First-principles data

r2SCAN+rVV10 predicts that a surface O atom (bonded to Si, and to Si of the adsorbate; 0.4 Å below the adsorbate-free surface's top heavy atom) beside the adsorbed product of the step O-H* + Si(OEt)4 → O-Si(OEt)3* + EtOH on α-cristobalite SiO2(101) surface with 4.9 single silanol groups per nm² (0.61 nm⁻² coverage) (remark: the product may have lower forms) has an O-Si bond distance of 1.61 Å and a surface–adsorbate O–Si bond length of 1.61 Å.
DD-PBE0 on r2SCAN geometries predicts that an additional Mo atom in F-doped silica glass (SiOF) with 7% F (q = 0, cell-to-cell mean) (remark: not checked against measurements; the glass is a bond-switching model; a saddle is unconfirmed) has an activation barrier for moving 10 Å from the ground-state site of 2.50 eV.
transition-state theory on r2SCAN+rVV10 gives the reaction Hf(NMe2)4 → HfC8H24N4(H)* (in which the surface's O-H bond parts, with what it took from the surface in brackets; Hf(NMe2)4 = tetrakis(dimethylamido)hafnium) at a full inhibitor layer of 1,2,4-triazole (bound by triazole + OH* → C2H2N3* + H2O; 4.2 per nm²) on amorphous HfO2 with 6.7 OH/nm² (1.19 nm² slab cell, gas phase at 10 Pa) (remark: not checked against measurements; one patch of a glass that a learned potential made; with estimated vibrations) an activation energy for reaction out of the adsorbed state from the Arrhenius equation at 250 °C of 0.49 eV, a log10 of the attempt frequency for reaction from the adsorbed state in s⁻¹ at 250 °C of 13.1, a lg(k/s⁻¹) for the reaction starting from the adsorbed state, 250 °C of 8.3, a lg(k_rev/s⁻¹), T = 250 °C of 5.3 and a log10 of forward reaction events per site per second at 250 °C, disregarding the reverse reaction of 2.8.
r2SCAN+rVV10 predicts that a Cl atom (bonded to Ir of the surface; accepting an H bond from O) of reacted SiHCl3 (split into Cl2Si (on Ir and O), H (on O) and Cl (on Ir)) on Ir(111) slab with a p(2×2) array of O adatoms in threefold fcc positions (¼ monolayer) (0.98 nm⁻² coverage) (remark: other products may be lower) has an adsorbate–surface Cl–Ir bond length of 2.36 Å, a H···acceptor distance of the hydrogen bond accepted from O of 2.10 Å and a vertical offset Δz from the highest non-H atom of the pre-adsorption surface of 1.1 Å.
rev-vdW-DF2 predicts that Hf(HBr)(NH)Br/HfN(100) with mixed Hf/N termination (remark: this method missed its lab check; the program warned about an electronic state) has a ΔE_form (ref. Hf(s), HBr(g), NH3(g), H2(g)) of -3.72 eV.
HSE06 ΔSCF on r2SCAN+rVV10 geometries gives an O atom (in ClMoO2; bonded to Mo, and to La of the surface; accepting an H bond from O) of the adsorbed product of the step O-H* + MoO2Cl2 → O-MoO2Cl* + HCl on hydroxylated hexagonal La2O3(0001) (10.0 OH/nm²) (0.83 nm⁻² coverage) (remark: its lab check passed, but had no case like this; one of several forms of this termination; the surface is metastable, as it has a lower form; the product may have lower forms; a little less sure, as it converged slowly) an O 1s core-electron binding energy (CEBE) from the adsorbate-free substrate's vacuum level on a scale anchored to one measured line of 534.30 eV.
RPBE//rev-vdW-DF2 predicts that H loss from cyclo[CH2CH2CH2CHCH]* to the surface, giving cyclo[CH2CH2CHCHCH]* + H*, on Cu(111) has a TS energy vs. gas-phase reactant of 1.86 eV.
optB88-vdW//rev-vdW-DF2 predicts that chlorine adatom on zinc-precovered rhodium (111) (11.9 × 10¹⁴ Zn atoms/cm²) (slab area 1.01 × 10⁻¹⁴ cm² per cell) (remark: the same calculation in rev-vdW-DF2 missed its lab check on clean surfaces; the surface itself rearranges; the layer rearranges into a higher form than its reference, and a lower one may exist) has a chemisorption or physisorption energy (negative if bound) of -3.67 eV and a change in adsorbate binding energy from the clean surface (positive = weakened, negative = strengthened) of -0.15 eV.
scalar-relativistic Hartree-Fock predicts that a free pair of neutral zinc and ruthenium atoms (most stable electronic state found within the spin-unrestricted approach) (remark: unlike r2SCAN's) has a N↑ − N↓ at 0.45 Å separation of 2, a N↑ − N↓ at 0.5 Å separation of 2, a N↑ − N↓ at 1.4 Å separation of 2, a N↑ − N↓ at 1.8 Å separation of 4 and a N↑ − N↓ at 2 Å separation of 4.
B2GP-PLYP-D3(BJ)//ωB97X-D3(BJ) predicts that dissociative electron attachment to gas-phase CoOF yielding F⁻ and CoO (remark: not checked against measurements; spin-contaminated) has a 0 K thermochemical threshold energy of 2.33 eV.
ωB97M-V/SMD//B3LYP-D4 with no outer waters gives aqueous [MnCl(OH)(H2O)4]⁺ (octahedral, quintet) a Wiberg bond index (WBI) between Mn and Cl of 0.49, a Wiberg index W_Mn–OH of 0.70 and a WBI for the Mn–O_water bond of 0.21.
DFT (r2SCAN) gives an oxygen vacancy defect in anatase (titanium(IV) oxide) (charge state +2) (remark: such values missed their lab check, which had only other elements) an average change in titanium 2p binding energy from its perfect-crystal value for 2 atoms 1.8 Å from the defect center (initial-state approximation) of -0.41 eV, an average change in titanium 2p binding energy from its perfect-crystal value for 2 atoms 3.4 Å from the defect center (initial-state approximation) of -0.12 eV and an initial-state Ti 2p core-level binding energy shift relative to the pristine crystal for an atom 5.0 Å from the defect center of 0.27 eV.
r2SCAN+rVV10 gives a top Al atom (originally bonded to 4 F and 2 O) carrying 3 C2H5 (the surface has 3 F fewer) on AlOF in the amorphous phase (reconstructed surface, 1.39 nm² cell) (remark: a state may be metastable; one site of one small amorphous model) a QTAIM charge of the Al atom of 2.40 e, a total net charge on the ligands (Bader) of -2.26 e, a displacement of the Al atom away from the surface of 2.24 Å, a bond length from the Al atom to its nearest bonded surface atom of 1.79 Å and a Nb(Al–surface), remaining of 1.
RPBE//rev-vdW-DF2 predicts that the reaction CH3N* → CH3* + N* on Si-terminated Mo3Si(110) (remark: not checked against measurements) has a reaction energy E_rxn, non-interacting separate adsorbates of 0.16 eV.
PBEsol + dilute-defect thermodynamics predicts that the aluminum self-interstitial in Zr4Al3 [P6/mmm, No. 191] (remark: not checked against measurements; a host atom left its site as it relaxed) has an E_f,eff (low T, stoichiometric composition) of 4.08 eV.
LAK on r2SCAN geometries gives an O atom (bonded to 3 Ga; to 1 In and 3 Ga without the defect; 3.89 Å from the defect) at interstitial H (charge -1; as a hydroxyl; nearest metals Ga at 2.3 Å, Ga at 2.5 Å, In at 2.7 Å, Ga at 2.9 Å and In at 3.1 Å) in amorphous indium-gallium oxide (1:2 In:Ga) (remark: such values missed their lab check; a learned potential made the glass; metals trap two of the electrons, and in HSE06 such forms are almost never as stable as charge +1) a ¹⁷O quadrupole coupling constant (C_Q) of 5.70 MHz.
HSE06 + Boltzmann transport with a constant relaxation time gives MgAg2Cd [Fm-3m] (r2SCAN structure) (remark: the same calculation in r2SCAN missed its lab check on Hall coefficients for a constant mean free path) an ordinary Hall coefficient for ωcτ ≪ 1 at 295 K (RH < 0 for electrons) of 0.153 ×10⁻¹⁰ m³/C.
CCSD(T)//ωB97X-D3(BJ) predicts that the gas-phase oxidative addition RhCp(CO) + HCl → RhHCpCl(CO) (remark: the same calculation in ωB97M-V missed its lab check on transition metals' reaction enthalpies) has an enthalpy of reaction at 298 K of -159.5 kJ mol⁻¹.
scalar-relativistic LDA gives a free pair of neutral titanium and tellurium atoms (lowest-energy state found, with respect to the isolated atoms) (remark: not checked against measurements) an energy relative to the separated atoms at R = 2 Å of -2.750 eV and an energy relative to the separated atoms at R = 2.2 Å of -4.540 eV.
B3LYP-D4/C-PCM with no outer waters gives the aqueous [WO2F(OH)2(H2O)]⁻ ion (singlet with a distorted octahedral ligand arrangement) a largest harmonic wavenumber of 3832 cm⁻¹.
RPBE on rescaled rev-vdW-DF2 geometries gives B substituting for one Si atom at a depth of 0.4 Å in Si-terminated TaSi2(10-12) (boron relaxes away from the ideal site) (remark: the same calculation in rev-vdW-DF2 missed its lab check on pure metals) a substitutional impurity formation energy (μ_B set by gaseous BH3 minus 3/2 H2, μ_Si by bulk solid Si) of 0.14 eV and a segregation energy relative to the equivalent site 4.2 Å below the surface (negative if this site is favored) of -0.53 eV.
ωB97X-D3(BJ) predicts that gaseous CF3CH2I⁺ (doublet, cation of: 1,1,1-trifluoro-2-iodoethane) has a minimum bond length d_min(C–F) of 1.324 Å, a longest C–F bond distance of 1.335 Å, a d(C–C) of 1.530 Å, an internuclear distance of the C–H bond of 1.093 Å and an internuclear distance of the C–I bond of 2.113 Å.
B2GP-PLYP-D3(BJ)//ωB97X-D3(BJ) gives gaseous GeCl(OMe) (name: chloro(methoxo)germanium) (remark: not checked against measurements) a vertical ionization energy of 10.28 eV, an adiabatic ionization energy of 9.63 eV, an EA (vertical) of 0.38 eV, an adiabatic electron affinity EA_ad of 0.75 eV and a vertical detachment energy (VDE) of the anion of 1.17 eV.
RPBE//rev-vdW-DF2 predicts that CCHCHCHCCC* → CCCHCHCCC* + H* on Mo(110) (remark: the barrier may be far too high, as the path may not begin at the reactant's lowest pose) has an ETS − EIS, with the adsorbed reactant as initial state of 0.61 eV.
r2SCAN ΔSCF predicts that C on B's site next to O on N's site in BN [F-43m] (charge 0, atom: C with 3 N at 1.46 to 1.47 Å, part of the defect) (remark: such values missed their lab check) has a C 1s BE shift referenced to the carbon-on-nitrogen defect with charge -1 of 3.78 eV, an initial-state term of ΔEB(C 1s) (reference: C on the N site, defect charge -1) of 4.42 eV and a final-state screening term in ΔEB(C 1s) relative to C_N(q = -1) of -0.64 eV.
PBEsol on HSE06 geometries gives a pair made of a lithium substitutional on zinc and a zinc vacancy defect in ZnO (zinc monoxide) (charge -2, spin 1/2, about C1 symmetry, nucleus: O with 3 Zn at 1.93 to 1.94 Å and 1 Li at 1.96 Å, 2.95 Å from the atom with the most spin) an isotropic part of the ¹⁷O hyperfine tensor of -4.12 MHz, an axial component of the ¹⁷O hyperfine tensor, (A∥ − A_iso)/2 of -8.46 MHz, a ¹⁷O quadrupole coupling constant of 2.43 MHz and a Voronoi atomic spin population ρ of 0.051 electrons.
r2SCAN+rVV10 predicts that the reaction [C6H5O]* + MoCl5 → Cl* + [C6H5O]MoCl4 at a full inhibitor layer of phenol (bound by phenol + OH* → C6H5O* + H2O; 3.6 per nm²) on amorphous Al2O3 with 7.2 OH/nm² (1.11 nm² of surface per supercell) (remark: not checked against measurements; from a constrained structure, not a true saddle; one patch of a glass that a learned potential made; the constraint may raise the top; the products lie above the transition state; the slab has a lower form) has a transition-state energy relative to the separated reactants of 0.17 eV.
ωB97M-V//r2SCAN+rVV10 gives AlCl3 adsorbed on the clean β-Ga2O3(010) surface (coverage 0.73 per nm², reacted: split into AlCl2 (on Ga and O) and Cl (on Ga), 1 Al-Cl bond opened) (remark: not checked against measurements; counts from the monomer, though the vapour can be largely dimers; the surface is metastable, as it has a lower form; other products may be lower) a reactive chemisorption energy, gas-phase reference (negative = exothermic) of -4.74 eV.
scalar-relativistic r2SCAN gives a free pair of neutral cobalt and strontium atoms (putative electronic ground state) a HOMO level at 2 Å separation of -3.23 eV and a HOMO level at 2.2 Å separation of -2.87 eV.
r2SCAN + Boltzmann transport with a constant mean free path predicts that La5Cu4P4O4Cl2 [I4/mmm] (r2SCAN structure) (remark: not checked against measurements) has a [ρ(B) − ρ(0)]/ρ(0) (orbital, B ⊥ J, mean of three axes, Bλ = 100 T nm) of 1.2 %, a [ρ(B) − ρ(0)]/ρ(0) (orbital, B ⊥ J, mean of three axes, Bλ = 1000 T nm) of 79 %, a longitudinal orbital MR (three-axis average, field × mean free path = 100 T nm) of 0.038 % and a longitudinal orbital MR (three-axis average, field × mean free path = 1000 T nm) of 0.18 %.
rev-vdW-DF2//PBE0-D3(BJ) gives the gas-phase reaction cyclo[C(CH(CH3)2)CH2CH2CH(CH3)CH2CH] → cyclo[C(CH(CH3)2)CHCH2CH(CH3)CHCH] + H2 (remark: not checked against measurements) a reaction enthalpy at 298 K of 100.6 kJ mol⁻¹.
PBEsol ΔSCF on r2SCAN+rVV10 geometries predicts that a surface Si atom (bonded to 4 Ni and Si, and to F of the adsorbate; 0.1 Å above the adsorbate-free surface's top heavy atom) beside reacted CF2 (split into CF (on Ni and Si) and F (on Si)) on bare NiSi(010), in the setting Pnma, whose b is the shortest axis (coverage 0.89 per nm²) (remark: its lab check passed, but had no case like this; the thin slab distorts; the surface is metastable, as it has a lower form; other products may be lower) has an EB(Si 2p3/2) (EF = 0, calibrated to one experimental line) of 100.11 eV and a ΔEB(Si 2p3/2) relative to the substrate line of 0.34 eV.